First-principles data

[HISS] ordered CdS₀.₈Se₀.₂ (R-3m), neutral Se(Cd) center (site 3 of 3), periodic cell with 30 atoms: theoretical largest gap near E_F = 1.437 eV, theoretical E_LUMO − E_HOMO = 1.437 eV
[evGW0@r2SCAN] β-potassium silyl (Pnma), neutral V(Si) center, periodic cell with 40 atoms: theoretical largest gap near E_F = 3.705 eV, theoretical E_LUMO − E_HOMO = 3.705 eV
[hybrid DFT (HSE06)] Be₂Zn₃SSe₄ (I-4m2), neutral Zn(S) center, periodic cell with 50 atoms: theoretical largest gap near E_F = 1.589 eV, theoretical E_LUMO − E_HOMO = 1.218 eV, net spin magnetisation per cell = 2 μB, largest single-site spin moment (m_max) = 0.221 μB
[HISS] Sr₃CuPtO₆ (strontium copper platinum oxide) (C2/c), Sb(Pt) center, on 1 of 4 sublattice sites (remark: not the ground state; doubtful): theoretical largest gap near E_F = 2.402 eV
[DSH] W3MoS2Te6 (Pmm2), neutral S-on-Mo antisite, 48-atom cell: theoretical largest gap near E_F = 0.318 eV, theoretical E_LUMO − E_HOMO = 0.318 eV
[HISS] ZrSe2Cl2, sheet: theoretical largest gap near E_F = 2.725 eV, theoretical E_LUMO − E_HOMO = 2.725 eV
[RS-DDH] beta-KP₂BiSe₆: theoretical largest gap near E_F = 2.826 eV, theoretical E_LUMO − E_HOMO = 2.826 eV
[r2SCAN+D3(BJ)] ordered Hg₀.₃₇₅Zn₀.₆₂₅S (Pm), neutral Hg(Zn) center (site 2 of 5), periodic cell with 32 atoms: theoretical largest gap near E_F = 1.098 eV, theoretical E_LUMO − E_HOMO = 1.098 eV